Calculated properties

Ge6 Mn6 Y1 (#191)
functional: r2SCAN meta-GGA
plasma frequency: 2.05 eV
rms Fermi velocity: 3.19 ×10⁵ m/s
resistivity times mean free path: 38.9 ×10⁻¹⁶ Ω m²
lowest plasma frequency: 1.24 eV
highest plasma frequency: 2.36 eV
resistivity times mean free path along best axis: 30.2 ×10⁻¹⁶ Ω m²